compound  symmetry  method  result
HgZnS2  R3m  Boltzmann equation in r2SCAN  share of the lattice thermal conductivity that is tunnelling between modes at 300 K by the Boltzmann equation in r2SCAN 5.94 %; ratio of the best direction's lattice thermal conductivity to the worst's at 300 K by the Boltzmann equation in r2SCAN 1.69; lattice thermal conductivity in its worst direction at 300 K by the Boltzmann equation in r2SCAN 1.18 W/(m K); mean width of the phonons, as a share of their frequency, at 300 K by the Boltzmann equation in r2SCAN 4.58 %; mean lattice thermal conductivity in r2SCAN at 300 K 1.7 W/(m K)
orthorhombic Na5CuSb2  Pmma  HSE06+D3  calculated least direct gap 0.91 eV; calculated band gap with spin-orbit coupling 0.80 eV; density 3.90 g/cm³; energy above competing phases 110 meV/atom